First-principles data

| crystal | space group | case | theory | remark | result |
|---|---|---|---|---|---|
| rutile SnO2 | P42/mnm | Ni on Sn's site, net spin 1 μB at charge +1 and 0 μB at charge 0 | HISS | - | mass-weighted displacement ΔQ between the charge states (+1/0) 2.99 amu^½ Å; largest displacement of an atom between the charge states (+1/0) 0.15 Å |
| a shorted capacitor of wurtzite AlN (0001) between Pt(111) electrodes | - | 8 cation planes thick, fcc Pt strained to fit the film, abrupt single-domain model, with 1/3 N removed for each outermost cation at its top interface, polarized toward the top interface | LDA on r²SCAN+rVV10 geometries | the same calculation in HSE06 missed its lab check; an electrode reconstructed | electron barrier (interface that the polarization points away from) 3.03 eV; electron barrier (interface that the polarization points toward) 1.15 eV; hole barrier (interface that the polarization points away from) 1.23 eV; hole barrier (interface that the polarization points toward) 3.11 eV |
| P-for-Si substitutional defect at the coincidence heterointerface between C54 TiSi2(001) and N-terminated TiN(111) | - | substituting for Si 2.5 Å from the interface plane, one solute atom per 1.38 nm², matched at 7:19 surface cells, rotated by 4.2°, TiN strained by -3.1% and -3.6%, with a the shortest axis and c the longest | r²SCAN | not checked against measurements; an idealized interface, with no sites tried inside the TiN; may depend strongly on the coverage | segregation energy from a substitutional site in bulk TiSi2 (negative if bound) -0.08 eV |
| ordered Hf0.5Zr0.5O2 | Pc | Ta_Hf–Al_Zr, polar orthorhombic phase, Hf and Zr in alternate (001) planes, charge 0, atom: Al with 6 O at 1.90 to 2.10 Å, part of the defect | HSE06 ΔSCF on r²SCAN geometries | such values missed their lab check, which had only other elements | core-level Al 2p binding-energy shift (relative to Al on Hf's site at charge -1) 0.05 eV |
| elementary step CH2CH* → CH2C* + H* on the Si-terminated (210) surface of HfSi (cell with b < c < a) | - | - | RPBE//rev-vdW-DF2 | - | activation barrier from the adsorbed reactant 0.89 eV |
| the reaction CHCHCHCHCHCCHCH* → CHCHCCHCH* + CHCHCH* on Al/Cu-terminated η2-CuAl(001) (axes b < c < a) | - | - | harmonic transition-state theory on optB88-vdW//rev-vdW-DF2 | the same calculation in rev-vdW-DF2 missed its lab check on barriers; the surface itself rearranges | log10 of the forward rate constant in s⁻¹ (200 °C) 1.2; log10 of the forward rate constant in s⁻¹ (300 °C) 3.2; log10 of the forward rate constant in s⁻¹ (400 °C) 4.6; log10 of the backward rate constant in s⁻¹ (300 °C, per site at unit coverages) 0.5 |
| Cl_O in amorphous In-Ga-Zn-O (In:Ga:Zn = 1:3:2) | - | at an O site originally bonded to Ga at 1.79 Å, Zn at 1.94 Å, Zn at 2.10 Å, In at 2.41 Å | HSE | a learned potential made the glass; not checked against measurements; one site in one model; includes a lasting rearrangement of the glass | Fermi level, counted upwards from the conduction band minimum, at which the ion takes two electrons and parts into a neutral O vacancy and a distant ion (charge +1) -0.35 eV |
| a single Zn adatom at an A step (with a square microfacet) of Rh(111) | - | - | GGA-PBEsol | the same calculation in r2SCAN+rVV10 missed its lab check on barriers | hopping barrier on the upper terrace 0.112 eV; hopping barrier along the step's foot 0.477 eV; barrier for descending the step by a hop, from its upper edge 0.287 eV; Ehrlich-Schwoebel barrier by a hop (descent saddle less terrace saddle) 0.208 eV; barrier for descending the step by exchange, from its upper edge 0.805 eV; Ehrlich-Schwoebel barrier by exchange (descent saddle less terrace saddle) 0.725 eV |